With LAK on r2SCAN geometries, we obtain for a Ga atom (bonded to 4 O; 2.83 Å from the defect) at interstitial H (charge -1; as H on metal; nearest metals In at 1.8 Å, Ga at 2.1 Å, Ga at 2.6 Å, Ga at 2.8 Å and Ga at 2.8 Å) in a-InGaZnO4 (cooling rate 3 K/ps) (remark: such values missed their lab check; a learned potential made the glass; usually not the lowest form at this charge; includes a lasting rearrangement of the glass; the sign means little, as η is near 1) a ⁷¹Ga quadrupole coupling constant (C_Q) of -10.1 MHz.